Relaxed structures from a DFT study of the etch step (*Ge)2(*GeH)Ge(OH) + HCl(g) → (*Ge)(*GeH)GeCl(OH) + *GeH (HCl breaking the Ge-Ge back bond) on Ge(100)-(2×1), with one OH and one H on each dimer, and every OH on the same side of the row

They can include metastable forms, forms that only their symmetry keeps from distorting, and reference structures, such as a clean host or a free molecule. Many lattices were held, and may come from another functional. Learned potentials proposed many of the starting structures, and made any amorphous part.

A slab (1 Cl, 56 Ge, 25 H and 4 O atoms), relaxed in r2SCAN+rVV10 with the first 32 atoms held:
86
Lattice="11.3135 0 0 0 11.3135 0 0 0 25" pbc="T T F"
H 3.679 0.85 6.012
H 9.329 0.845 6
H 4.81 1.982 6.005
H 10.466 1.981 6.005
H 0.845 3.673 6
H 6.507 3.678 6.011
H 1.98 4.81 6.005
H 7.639 4.811 6.005
H 3.673 6.502 6
H 9.335 6.507 6.012
H 4.809 7.637 6.005
H 10.467 7.639 6.005
H 0.85 9.335 6.012
H 6.502 9.33 6
H 1.982 10.467 6.005
H 7.637 10.466 6.005
Ge 2.828 0 6.94
Ge 8.485 0 6.94
Ge 0 2.828 6.94
Ge 5.657 2.828 6.94
Ge 2.828 5.657 6.94
Ge 8.485 5.657 6.94
Ge 0 8.485 6.94
Ge 5.657 8.485 6.94
Ge 1.414 1.414 8.354
Ge 7.071 1.414 8.354
Ge 4.243 4.243 8.354
Ge 9.899 4.243 8.354
Ge 1.414 7.071 8.354
Ge 7.071 7.071 8.354
Ge 4.243 9.899 8.354
Ge 9.899 9.899 8.354
Ge 11.292 0.02 9.764
Ge 2.811 2.849 9.768
Ge 8.507 2.798 9.762
Ge 0.031 5.635 9.76
Ge 5.634 5.675 9.762
Ge 2.847 8.461 9.763
Ge 8.462 8.511 9.765
Ge 5.673 11.303 9.77
Ge 4.246 1.428 11.122
Ge 7.068 4.232 11.089
Ge 9.912 7.075 11.082
Ge 1.408 9.895 11.101
Ge 9.896 1.407 11.261
Ge 1.426 4.244 11.261
Ge 4.237 7.066 11.254
Ge 7.068 9.911 11.257
Ge 8.514 5.634 12.425
Ge 5.663 2.844 12.508
Ge 11.31 8.482 12.481
Ge 2.835 11.297 12.474
Ge 8.478 0.006 12.733
Ge 11.307 2.836 12.706
Ge 2.83 5.66 12.738
Ge 5.649 8.487 12.694
Ge 7.151 6.979 13.922
Ge 1.447 1.318 14.012
Ge 9.82 4.307 14.017
Ge 1.336 7.147 14.039
Ge 9.954 9.82 14.038
Ge 4.171 9.955 14.033
Ge 7.012 1.502 14.057
Ge 4.345 4.224 14.087
Ge 3.405 2.228 15.153
Ge 8.969 7.926 15.241
Ge 5.177 0.473 15.305
Ge 7.995 3.344 15.332
Ge 6.279 5.175 15.304
Ge 10.777 6.173 15.279
Ge 2.318 8.991 15.315
Ge 0.525 10.761 15.294
H 11.139 5.788 16.734
H 5.466 0.139 16.778
H 8.431 2.978 16.762
H 2.691 8.619 16.766
O 0.083 0.046 16.929
O 6.06 6.007 16.878
O 8.434 8.381 16.894
O 2.964 2.53 17.002
H 2.273 3.187 17.156
H 7.735 7.772 17.181
H 10.766 10.767 17.359
H 3.936 2.845 17.514
H 5.82 5.325 17.536
Cl 5.447 3.177 17.984

A slab (1 Cl, 56 Ge, 25 H and 4 O atoms), relaxed in r2SCAN+rVV10 with the first 32 atoms held:
86
Lattice="11.3135 0 0 0 11.3135 0 0 0 25" pbc="T T F"
H 3.679 0.85 6.012
H 9.329 0.845 6
H 4.81 1.982 6.005
H 10.466 1.981 6.005
H 0.845 3.673 6
H 6.507 3.678 6.011
H 1.98 4.81 6.005
H 7.639 4.811 6.005
H 3.673 6.502 6
H 9.335 6.507 6.012
H 4.809 7.637 6.005
H 10.467 7.639 6.005
H 0.85 9.335 6.012
H 6.502 9.33 6
H 1.982 10.467 6.005
H 7.637 10.466 6.005
Ge 2.828 0 6.94
Ge 8.485 0 6.94
Ge 0 2.828 6.94
Ge 5.657 2.828 6.94
Ge 2.828 5.657 6.94
Ge 8.485 5.657 6.94
Ge 0 8.485 6.94
Ge 5.657 8.485 6.94
Ge 1.414 1.414 8.354
Ge 7.071 1.414 8.354
Ge 4.243 4.243 8.354
Ge 9.899 4.243 8.354
Ge 1.414 7.071 8.354
Ge 7.071 7.071 8.354
Ge 4.243 9.899 8.354
Ge 9.899 9.899 8.354
Ge 11.292 0.024 9.761
Ge 2.813 2.845 9.758
Ge 8.504 2.818 9.77
Ge 11.302 5.646 9.752
Ge 5.642 5.68 9.767
Ge 2.867 8.46 9.758
Ge 8.46 8.502 9.776
Ge 5.682 11.278 9.772
Ge 4.26 1.415 11.1
Ge 7.08 4.263 11.121
Ge 9.874 7.06 11.129
Ge 1.434 9.902 11.072
Ge 1.378 4.238 11.197
Ge 9.889 1.416 11.252
Ge 4.251 7.064 11.266
Ge 7.06 9.869 11.291
Ge 0.027 8.487 12.429
Ge 5.668 2.841 12.476
Ge 2.857 11.295 12.458
Ge 8.477 5.644 12.56
Ge 2.759 5.655 12.63
Ge 8.462 0.021 12.712
Ge 0.02 2.822 12.688
Ge 5.653 8.444 12.8
Ge 4.192 4.153 13.899
Ge 10.022 9.88 13.935
Ge 1.517 1.345 13.984
Ge 9.91 4.309 14.042
Ge 1.365 7.161 13.989
Ge 6.989 1.514 14.052
Ge 4.181 9.99 14.059
Ge 7.213 7.023 14.183
H 5.119 5.134 14.63
Ge 0.552 10.801 15.229
Ge 5.131 0.553 15.328
Ge 3.338 2.325 15.283
Ge 10.867 6.195 15.292
Ge 9.175 8.048 15.257
Ge 2.314 9.007 15.287
Ge 8.189 3.194 15.37
Ge 7.001 5.293 16.001
H 8.717 2.626 16.708
H 11.286 5.841 16.732
H 2.65 8.615 16.742
H 5.507 0.182 16.778
O 0.069 0.049 16.87
O 2.772 2.814 16.914
O 8.942 8.743 16.9
H 2.061 2.228 17.206
O 8.173 6.006 17.211
Cl 5.295 4.986 17.337
H 10.737 10.752 17.253
H 8.626 8.012 17.455
H 8.041 5.59 18.072

A slab (1 Cl, 56 Ge, 25 H and 4 O atoms), relaxed in r2SCAN+rVV10 with the first 32 atoms held:
86
Lattice="11.3135 0 0 0 11.3135 0 0 0 25" pbc="T T F"
H 3.679 0.85 6.012
H 9.329 0.845 6
H 4.81 1.982 6.005
H 10.466 1.981 6.005
H 0.845 3.673 6
H 6.507 3.678 6.011
H 1.98 4.81 6.005
H 7.639 4.811 6.005
H 3.673 6.502 6
H 9.335 6.507 6.012
H 4.809 7.637 6.005
H 10.467 7.639 6.005
H 0.85 9.335 6.012
H 6.502 9.33 6
H 1.982 10.467 6.005
H 7.637 10.466 6.005
Ge 2.828 0 6.94
Ge 8.485 0 6.94
Ge 0 2.828 6.94
Ge 5.657 2.828 6.94
Ge 2.828 5.657 6.94
Ge 8.485 5.657 6.94
Ge 0 8.485 6.94
Ge 5.657 8.485 6.94
Ge 1.414 1.414 8.354
Ge 7.071 1.414 8.354
Ge 4.243 4.243 8.354
Ge 9.899 4.243 8.354
Ge 1.414 7.071 8.354
Ge 7.071 7.071 8.354
Ge 4.243 9.899 8.354
Ge 9.899 9.899 8.354
Ge 11.291 0.02 9.763
Ge 2.811 2.849 9.769
Ge 8.505 2.8 9.762
Ge 0.028 5.636 9.76
Ge 5.635 5.675 9.763
Ge 2.846 8.462 9.762
Ge 8.462 8.512 9.764
Ge 5.674 11.303 9.769
Ge 4.247 1.427 11.121
Ge 7.067 4.232 11.094
Ge 9.911 7.077 11.085
Ge 1.407 9.893 11.097
Ge 9.896 1.409 11.258
Ge 1.422 4.245 11.259
Ge 4.237 7.067 11.251
Ge 7.07 9.91 11.257
Ge 8.515 5.634 12.431
Ge 5.661 2.844 12.513
Ge 11.311 8.484 12.481
Ge 2.838 11.292 12.466
Ge 8.481 0.007 12.731
Ge 11.306 2.837 12.704
Ge 2.828 5.662 12.731
Ge 5.651 8.485 12.693
Ge 7.155 6.983 13.929
Ge 1.451 1.313 13.995
Ge 9.822 4.306 14.022
Ge 1.337 7.147 14.038
Ge 9.957 9.821 14.039
Ge 4.171 9.951 14.028
Ge 7.015 1.502 14.059
Ge 4.337 4.226 14.084
Ge 3.399 2.223 15.145
Ge 8.98 7.926 15.246
Ge 5.175 0.473 15.296
Ge 7.991 3.347 15.334
Ge 6.273 5.177 15.299
Ge 10.785 6.169 15.283
Ge 2.32 8.99 15.314
Ge 0.532 10.766 15.289
H 11.149 5.79 16.739
H 5.452 0.145 16.773
H 8.421 2.988 16.767
H 2.694 8.619 16.764
O 0.108 0.068 16.924
O 6.058 5.994 16.88
O 8.456 8.404 16.895
O 2.956 2.496 16.997
H 2.246 3.126 17.178
H 7.761 7.802 17.203
H 10.777 10.808 17.358
H 3.928 2.818 17.51
H 5.816 5.305 17.531
Cl 5.432 3.163 17.98

A slab (1 Cl, 56 Ge, 25 H and 4 O atoms), relaxed in r2SCAN+rVV10 with the first 32 atoms held:
86
Lattice="11.3135 0 0 0 11.3135 0 0 0 25" pbc="T T F"
H 3.679 0.85 6.012
H 9.329 0.845 6
H 4.81 1.982 6.005
H 10.466 1.981 6.005
H 0.845 3.673 6
H 6.507 3.678 6.011
H 1.98 4.81 6.005
H 7.639 4.811 6.005
H 3.673 6.502 6
H 9.335 6.507 6.012
H 4.809 7.637 6.005
H 10.467 7.639 6.005
H 0.85 9.335 6.012
H 6.502 9.33 6
H 1.982 10.467 6.005
H 7.637 10.466 6.005
Ge 2.828 0 6.94
Ge 8.485 0 6.94
Ge 0 2.828 6.94
Ge 5.657 2.828 6.94
Ge 2.828 5.657 6.94
Ge 8.485 5.657 6.94
Ge 0 8.485 6.94
Ge 5.657 8.485 6.94
Ge 1.414 1.414 8.354
Ge 7.071 1.414 8.354
Ge 4.243 4.243 8.354
Ge 9.899 4.243 8.354
Ge 1.414 7.071 8.354
Ge 7.071 7.071 8.354
Ge 4.243 9.899 8.354
Ge 9.899 9.899 8.354
Ge 11.296 0.021 9.764
Ge 2.805 2.847 9.766
Ge 8.515 2.814 9.761
Ge 0.01 5.629 9.763
Ge 5.638 5.682 9.764
Ge 2.861 8.472 9.764
Ge 8.46 8.505 9.766
Ge 5.666 11.285 9.766
Ge 4.222 1.396 11.105
Ge 7.088 4.257 11.093
Ge 9.876 7.05 11.1
Ge 1.434 9.914 11.099
Ge 9.909 1.423 11.253
Ge 1.403 4.234 11.255
Ge 4.258 7.087 11.26
Ge 7.054 9.884 11.26
Ge 5.692 2.796 12.417
Ge 0.039 8.442 12.414
Ge 2.811 0.01 12.534
Ge 8.448 5.68 12.523
Ge 8.476 0.004 12.678
Ge 11.308 2.829 12.741
Ge 2.83 5.662 12.677
Ge 5.659 8.485 12.77
Ge 4.343 4.168 13.897
Ge 9.985 9.803 13.89
Ge 7.014 1.484 14.014
Ge 9.811 4.313 14.03
Ge 1.36 7.129 14.014
Ge 1.454 1.364 14.125
Ge 7.106 7 14.147
Ge 4.173 9.981 14.075
Ge 3.435 2.351 15.222
Ge 9.1 7.957 15.218
Ge 0.484 10.69 15.244
Ge 5.157 0.54 15.299
Ge 7.969 3.328 15.301
Ge 6.136 5.05 15.305
Ge 10.828 6.149 15.287
Ge 2.32 8.973 15.31
H 8.336 2.93 16.746
H 5.503 0.289 16.779
H 11.182 5.827 16.754
H 2.632 8.601 16.776
O 3.256 3.123 16.864
O 8.797 8.591 16.92
O 10.958 10.826 16.863
O 5.506 5.27 16.963
H 4.759 4.66 17.089
Cl 5.936 8.669 17.062
H 7.302 8.728 17.095
H 9.35 9.378 17.077
H 3.2 2.475 17.575
H 0.253 10.987 17.593

A slab (1 Cl, 56 Ge, 25 H and 4 O atoms), relaxed in r2SCAN+rVV10 with the first 32 atoms held:
86
Lattice="11.3135 0 0 0 11.3135 0 0 0 25" pbc="T T F"
H 3.679 0.85 6.012
H 9.329 0.845 6
H 4.81 1.982 6.005
H 10.466 1.981 6.005
H 0.845 3.673 6
H 6.507 3.678 6.011
H 1.98 4.81 6.005
H 7.639 4.811 6.005
H 3.673 6.502 6
H 9.335 6.507 6.012
H 4.809 7.637 6.005
H 10.467 7.639 6.005
H 0.85 9.335 6.012
H 6.502 9.33 6
H 1.982 10.467 6.005
H 7.637 10.466 6.005
Ge 2.828 0 6.94
Ge 8.485 0 6.94
Ge 0 2.828 6.94
Ge 5.657 2.828 6.94
Ge 2.828 5.657 6.94
Ge 8.485 5.657 6.94
Ge 0 8.485 6.94
Ge 5.657 8.485 6.94
Ge 1.414 1.414 8.354
Ge 7.071 1.414 8.354
Ge 4.243 4.243 8.354
Ge 9.899 4.243 8.354
Ge 1.414 7.071 8.354
Ge 7.071 7.071 8.354
Ge 4.243 9.899 8.354
Ge 9.899 9.899 8.354
Ge 11.291 0.022 9.76
Ge 2.81 2.848 9.769
Ge 8.506 2.809 9.767
Ge 0.025 5.629 9.76
Ge 5.638 5.673 9.763
Ge 2.858 8.459 9.76
Ge 8.46 8.512 9.763
Ge 5.669 11.3 9.77
Ge 4.243 1.425 11.122
Ge 7.071 4.244 11.108
Ge 9.901 7.065 11.082
Ge 1.424 9.903 11.083
Ge 9.901 1.415 11.257
Ge 1.416 4.237 11.264
Ge 4.247 7.061 11.256
Ge 7.065 9.907 11.256
Ge 0.023 8.467 12.433
Ge 2.818 0 12.479
Ge 5.671 2.83 12.504
Ge 8.496 5.659 12.467
Ge 8.479 0.011 12.714
Ge 11.309 2.827 12.726
Ge 2.838 5.645 12.724
Ge 5.655 8.483 12.708
Ge 9.815 4.31 14.027
Ge 7.143 6.999 14.012
Ge 1.348 7.141 14.012
Ge 9.983 9.815 13.952
Ge 4.161 9.961 14.012
Ge 1.466 1.331 14.053
Ge 7.012 1.489 14.065
Ge 4.323 4.175 14.065
Ge 9.048 7.966 15.228
Ge 5.167 0.462 15.299
Ge 3.403 2.233 15.261
Ge 7.99 3.341 15.343
Ge 6.23 5.127 15.305
Ge 10.803 6.168 15.273
Ge 2.307 8.994 15.289
Ge 0.502 10.749 15.275
H 5.485 0.066 16.75
H 11.17 5.816 16.735
H 2.685 8.602 16.736
H 8.414 2.994 16.78
O 8.754 8.661 16.872
O 11.279 11.212 16.923
O 3.073 2.545 17.032
O 5.917 5.679 16.991
H 5.343 6.455 16.993
H 2.395 3.211 17.193
H 10.581 10.611 17.22
H 8.377 8.015 17.481
H 4.494 2.641 17.903
Cl 5.72 2.588 18.401

A slab (1 Cl, 56 Ge, 25 H and 4 O atoms), relaxed in r2SCAN+rVV10 with the first 32 atoms held:
86
Lattice="11.3135 0 0 0 11.3135 0 0 0 25" pbc="T T F"
H 3.679 0.85 6.012
H 9.329 0.845 6
H 4.81 1.982 6.005
H 10.466 1.981 6.005
H 0.845 3.673 6
H 6.507 3.678 6.011
H 1.98 4.81 6.005
H 7.639 4.811 6.005
H 3.673 6.502 6
H 9.335 6.507 6.012
H 4.809 7.637 6.005
H 10.467 7.639 6.005
H 0.85 9.335 6.012
H 6.502 9.33 6
H 1.982 10.467 6.005
H 7.637 10.466 6.005
Ge 2.828 0 6.94
Ge 8.485 0 6.94
Ge 0 2.828 6.94
Ge 5.657 2.828 6.94
Ge 2.828 5.657 6.94
Ge 8.485 5.657 6.94
Ge 0 8.485 6.94
Ge 5.657 8.485 6.94
Ge 1.414 1.414 8.354
Ge 7.071 1.414 8.354
Ge 4.243 4.243 8.354
Ge 9.899 4.243 8.354
Ge 1.414 7.071 8.354
Ge 7.071 7.071 8.354
Ge 4.243 9.899 8.354
Ge 9.899 9.899 8.354
Ge 11.296 0.02 9.763
Ge 8.514 2.809 9.76
Ge 2.805 2.85 9.763
Ge 0.01 5.638 9.766
Ge 5.638 5.682 9.763
Ge 2.855 8.469 9.765
Ge 8.462 8.505 9.768
Ge 5.674 11.284 9.763
Ge 4.234 1.402 11.093
Ge 7.086 4.253 11.089
Ge 9.885 7.066 11.114
Ge 1.427 9.912 11.102
Ge 9.902 1.412 11.253
Ge 1.407 4.243 11.251
Ge 4.256 7.087 11.258
Ge 7.06 9.885 11.263
Ge 5.688 2.804 12.423
Ge 2.833 0.004 12.502
Ge 8.459 5.67 12.509
Ge 0.023 8.473 12.455
Ge 11.312 2.826 12.716
Ge 2.834 5.665 12.685
Ge 8.475 11.311 12.7
Ge 5.658 8.485 12.76
Ge 4.339 4.167 13.918
Ge 7.004 1.483 14.013
Ge 9.819 4.3 14.019
Ge 1.376 7.151 14.02
Ge 9.984 9.834 13.98
Ge 1.478 1.36 14.056
Ge 7.106 6.986 14.119
Ge 4.177 9.983 14.067
Ge 3.408 2.344 15.22
Ge 9.097 7.923 15.215
Ge 5.147 0.545 15.3
Ge 7.98 3.321 15.291
Ge 6.155 5.042 15.299
Ge 10.847 6.136 15.266
Ge 2.319 9.003 15.319
Ge 0.528 10.771 15.274
H 8.346 2.93 16.74
H 11.172 5.817 16.746
H 5.505 0.274 16.772
O 3.16 3.103 16.85
H 2.651 8.619 16.776
O 0.053 11.285 16.936
O 5.594 5.275 16.984
O 8.785 8.514 16.952
Cl 5.859 8.643 17.047
H 4.829 4.7 17.149
H 7.205 8.648 17.08
H 10.661 10.721 17.275
H 2.757 2.497 17.483
H 9.007 7.825 17.592

A slab (1 Cl, 56 Ge, 25 H and 4 O atoms), relaxed in r2SCAN+rVV10 with the first 32 atoms held:
86
Lattice="11.3135 0 0 0 11.3135 0 0 0 25" pbc="T T F"
H 3.679 0.85 6.012
H 9.329 0.845 6
H 4.81 1.982 6.005
H 10.466 1.981 6.005
H 0.845 3.673 6
H 6.507 3.678 6.011
H 1.98 4.81 6.005
H 7.639 4.811 6.005
H 3.673 6.502 6
H 9.335 6.507 6.012
H 4.809 7.637 6.005
H 10.467 7.639 6.005
H 0.85 9.335 6.012
H 6.502 9.33 6
H 1.982 10.467 6.005
H 7.637 10.466 6.005
Ge 2.828 0 6.94
Ge 8.485 0 6.94
Ge 0 2.828 6.94
Ge 5.657 2.828 6.94
Ge 2.828 5.657 6.94
Ge 8.485 5.657 6.94
Ge 0 8.485 6.94
Ge 5.657 8.485 6.94
Ge 1.414 1.414 8.354
Ge 7.071 1.414 8.354
Ge 4.243 4.243 8.354
Ge 9.899 4.243 8.354
Ge 1.414 7.071 8.354
Ge 7.071 7.071 8.354
Ge 4.243 9.899 8.354
Ge 9.899 9.899 8.354
Ge 11.292 0.025 9.762
Ge 2.81 2.845 9.762
Ge 8.509 2.82 9.766
Ge 11.305 5.64 9.754
Ge 5.642 5.682 9.765
Ge 2.868 8.466 9.757
Ge 8.461 8.501 9.776
Ge 5.672 11.281 9.775
Ge 4.244 1.41 11.111
Ge 7.088 4.267 11.11
Ge 9.878 7.057 11.126
Ge 1.438 9.911 11.077
Ge 1.376 4.23 11.21
Ge 9.895 1.421 11.254
Ge 4.25 7.068 11.259
Ge 7.059 9.872 11.285
Ge 0.04 8.475 12.418
Ge 2.827 0 12.496
Ge 5.681 2.836 12.453
Ge 8.477 5.647 12.558
Ge 2.764 5.658 12.626
Ge 8.469 0.018 12.701
Ge 0.016 2.817 12.717
Ge 5.643 8.457 12.792
Ge 4.211 4.148 13.867
Ge 10.041 9.879 13.904
Ge 6.986 1.503 14.036
Ge 1.371 7.156 13.994
Ge 1.49 1.35 14.067
Ge 9.894 4.311 14.055
Ge 4.169 9.991 14.064
Ge 7.215 7.049 14.164
H 5.135 5.12 14.622
Ge 9.185 8.059 15.238
Ge 5.132 0.553 15.319
Ge 3.359 2.34 15.277
Ge 10.863 6.198 15.294
Ge 2.312 9.002 15.305
Ge 0.521 10.773 15.285
Ge 8.158 3.191 15.367
Ge 6.984 5.313 15.969
H 8.669 2.645 16.72
H 11.266 5.862 16.744
H 2.667 8.59 16.749
H 5.516 0.197 16.771
O 2.819 2.829 16.91
O 8.967 8.78 16.876
O 11.206 11.144 16.92
H 10.516 10.498 17.144
O 8.162 6.03 17.169
H 3.466 3.436 17.295
Cl 5.268 5.111 17.368
H 8.648 8.068 17.452
H 8.148 5.533 17.997

A slab (1 Cl, 56 Ge, 25 H and 4 O atoms), relaxed in r2SCAN+rVV10 with the first 32 atoms held:
86
Lattice="11.3135 0 0 0 11.3135 0 0 0 25" pbc="T T F"
H 3.679 0.85 6.012
H 9.329 0.845 6
H 4.81 1.982 6.005
H 10.466 1.981 6.005
H 0.845 3.673 6
H 6.507 3.678 6.011
H 1.98 4.81 6.005
H 7.639 4.811 6.005
H 3.673 6.502 6
H 9.335 6.507 6.012
H 4.809 7.637 6.005
H 10.467 7.639 6.005
H 0.85 9.335 6.012
H 6.502 9.33 6
H 1.982 10.467 6.005
H 7.637 10.466 6.005
Ge 2.828 0 6.94
Ge 8.485 0 6.94
Ge 0 2.828 6.94
Ge 5.657 2.828 6.94
Ge 2.828 5.657 6.94
Ge 8.485 5.657 6.94
Ge 0 8.485 6.94
Ge 5.657 8.485 6.94
Ge 1.414 1.414 8.354
Ge 7.071 1.414 8.354
Ge 4.243 4.243 8.354
Ge 9.899 4.243 8.354
Ge 1.414 7.071 8.354
Ge 7.071 7.071 8.354
Ge 4.243 9.899 8.354
Ge 9.899 9.899 8.354
Ge 5.653 0.018 9.758
Ge 11.29 0.022 9.762
Ge 2.816 2.849 9.778
Ge 8.499 2.809 9.767
Ge 0.041 5.622 9.77
Ge 5.634 5.673 9.766
Ge 2.854 8.454 9.757
Ge 8.464 8.505 9.756
Ge 7.052 4.23 11.112
Ge 9.898 7.047 11.08
Ge 1.422 9.894 11.077
Ge 4.237 1.437 11.156
Ge 7.065 9.94 11.193
Ge 9.899 1.426 11.254
Ge 1.451 4.242 11.296
Ge 4.25 7.069 11.26
Ge 0.032 8.44 12.424
Ge 8.473 5.649 12.46
Ge 2.797 11.305 12.484
Ge 5.684 2.833 12.56
Ge 5.644 8.567 12.632
Ge 11.307 2.834 12.726
Ge 8.484 11.296 12.679
Ge 2.88 5.661 12.792
Ge 7.157 7.127 13.879
Ge 9.977 9.785 13.918
Ge 1.409 1.293 14.04
Ge 9.813 4.327 14.024
Ge 1.334 7.133 14.044
Ge 4.145 9.958 14.017
Ge 7.005 1.401 14.058
Ge 4.305 4.102 14.166
H 6.181 6.194 14.615
Ge 9.017 7.975 15.221
Ge 5.108 0.465 15.321
Ge 3.27 2.186 15.305
Ge 10.772 6.177 15.302
Ge 2.295 8.99 15.303
Ge 0.462 10.715 15.272
Ge 8.152 3.131 15.354
Ge 6.069 4.344 15.97
H 8.705 2.623 16.706
H 5.477 0.05 16.759
H 11.119 5.82 16.763
H 2.68 8.616 16.75
O 8.7 8.709 16.839
O 2.676 2.593 16.938
O 11.178 11.12 16.913
H 10.459 10.515 17.148
O 5.389 3.204 17.225
Cl 6.403 6.074 17.332
H 3.456 2.893 17.435
H 8.172 8.114 17.388
H 5.896 3.264 18.044

A slab (1 Cl, 56 Ge, 25 H and 4 O atoms), relaxed in r2SCAN+rVV10 with the first 32 atoms held:
86
Lattice="11.3135 0 0 0 11.3135 0 0 0 25" pbc="T T F"
H 3.678 0.85 6.012
H 9.329 0.845 6
H 4.81 1.982 6.005
H 10.466 1.981 6.005
H 0.845 3.673 6
H 6.507 3.678 6.011
H 1.98 4.81 6.005
H 7.639 4.81 6.005
H 3.673 6.502 6
H 9.335 6.507 6.012
H 4.809 7.638 6.005
H 10.467 7.639 6.005
H 0.85 9.335 6.012
H 6.502 9.33 6
H 1.982 10.467 6.005
H 7.637 10.466 6.005
Ge 2.828 0 6.94
Ge 8.485 0 6.94
Ge 0 2.828 6.94
Ge 5.657 2.828 6.94
Ge 2.828 5.657 6.94
Ge 8.485 5.657 6.94
Ge 0 8.485 6.94
Ge 5.657 8.485 6.94
Ge 1.414 1.414 8.354
Ge 7.071 1.414 8.354
Ge 4.243 4.243 8.354
Ge 9.899 4.243 8.354
Ge 1.414 7.071 8.354
Ge 7.071 7.071 8.354
Ge 4.243 9.899 8.354
Ge 9.899 9.899 8.354
Ge 5.667 0.013 9.755
Ge 11.288 0.02 9.762
Ge 8.495 2.806 9.766
Ge 2.814 2.851 9.777
Ge 0.036 5.635 9.774
Ge 5.633 5.671 9.767
Ge 2.848 8.449 9.759
Ge 8.467 8.503 9.761
Ge 4.259 1.445 11.136
Ge 7.053 4.229 11.112
Ge 9.905 7.064 11.104
Ge 1.408 9.884 11.081
Ge 7.072 9.934 11.203
Ge 9.889 1.416 11.253
Ge 1.444 4.25 11.291
Ge 4.246 7.064 11.261
Ge 2.835 11.287 12.434
Ge 8.48 5.639 12.456
Ge 0.011 8.473 12.481
Ge 5.682 2.839 12.565
Ge 5.654 8.55 12.63
Ge 11.288 2.843 12.705
Ge 8.483 11.295 12.705
Ge 2.87 5.66 12.794
Ge 1.432 1.291 13.936
Ge 7.156 7.098 13.875
Ge 9.802 4.322 14.038
Ge 9.953 9.806 14.027
Ge 4.162 9.953 13.998
Ge 7.005 1.414 14.066
Ge 1.328 7.132 14.059
Ge 4.319 4.129 14.177
H 6.184 6.17 14.614
Ge 3.278 2.178 15.227
Ge 0.537 10.767 15.244
Ge 5.109 0.46 15.31
Ge 10.766 6.172 15.313
Ge 8.981 7.946 15.268
Ge 2.318 8.99 15.293
Ge 8.137 3.138 15.385
Ge 6.025 4.278 16.042
H 8.724 2.603 16.709
H 5.442 0.04 16.753
H 11.119 5.798 16.769
H 2.704 8.654 16.75
O 0.246 0.175 16.876
O 2.776 2.658 16.907
O 8.557 8.528 16.912
H 2.09 2.063 17.243
O 5.528 3.009 17.199
Cl 6.129 6.072 17.339
H 7.939 7.911 17.33
H 11.024 10.916 17.439
H 4.588 3.038 17.457

A slab (1 Cl, 56 Ge, 25 H and 4 O atoms), relaxed in r2SCAN+rVV10 with the first 32 atoms held:
86
Lattice="11.3135 0 0 0 11.3135 0 0 0 25" pbc="T T F"
H 3.679 0.85 6.012
H 9.329 0.845 6
H 4.81 1.982 6.005
H 10.466 1.981 6.005
H 0.845 3.673 6
H 6.507 3.678 6.011
H 1.98 4.81 6.005
H 7.639 4.811 6.005
H 3.673 6.502 6
H 9.335 6.507 6.012
H 4.809 7.637 6.005
H 10.467 7.639 6.005
H 0.85 9.335 6.012
H 6.502 9.33 6
H 1.982 10.467 6.005
H 7.637 10.466 6.005
Ge 2.828 0 6.94
Ge 8.485 0 6.94
Ge 0 2.828 6.94
Ge 5.657 2.828 6.94
Ge 2.828 5.657 6.94
Ge 8.485 5.657 6.94
Ge 0 8.485 6.94
Ge 5.657 8.485 6.94
Ge 1.414 1.414 8.354
Ge 7.071 1.414 8.354
Ge 4.243 4.243 8.354
Ge 9.899 4.243 8.354
Ge 1.414 7.071 8.354
Ge 7.071 7.071 8.354
Ge 4.243 9.899 8.354
Ge 9.899 9.899 8.354
Ge 11.291 0.019 9.765
Ge 8.497 2.807 9.763
Ge 2.804 2.856 9.765
Ge 0.016 5.655 9.769
Ge 5.634 5.675 9.767
Ge 2.848 8.448 9.758
Ge 8.469 8.506 9.77
Ge 5.692 11.293 9.757
Ge 4.271 1.43 11.078
Ge 7.069 4.242 11.106
Ge 9.909 7.094 11.127
Ge 1.398 9.869 11.087
Ge 9.886 1.412 11.251
Ge 1.417 4.266 11.254
Ge 4.23 7.056 11.263
Ge 7.08 9.902 11.263
Ge 2.882 11.262 12.386
Ge 5.634 2.858 12.495
Ge 8.505 5.643 12.466
Ge 0.004 8.501 12.539
Ge 8.487 0.008 12.739
Ge 11.288 2.861 12.678
Ge 5.661 8.468 12.696
Ge 2.805 5.67 12.757
Ge 1.491 1.314 13.835
Ge 7.001 1.511 14.02
Ge 7.14 6.981 13.984
Ge 4.174 9.94 14.003
Ge 4.297 4.214 14.091
Ge 9.831 4.323 14.053
Ge 1.327 7.138 14.103
Ge 9.958 9.861 14.108
Ge 3.376 2.189 15.093
Ge 0.625 10.843 15.229
Ge 5.172 0.464 15.265
Ge 7.976 3.343 15.318
Ge 6.215 5.135 15.31
Ge 8.974 7.945 15.284
Ge 2.337 9 15.323
Ge 10.768 6.182 15.35
H 5.452 0.155 16.75
O 0.534 0.476 16.805
H 8.349 2.954 16.765
Cl 2.733 5.27 16.793
H 11.069 5.817 16.814
H 2.722 8.708 16.787
O 2.656 2.444 16.891
O 8.456 8.442 16.934
H 1.818 1.936 17.003
H 2.538 3.486 17
O 5.882 5.7 16.971
H 4.918 5.634 17.136
H 7.791 7.83 17.277
H 0.195 11.276 17.549
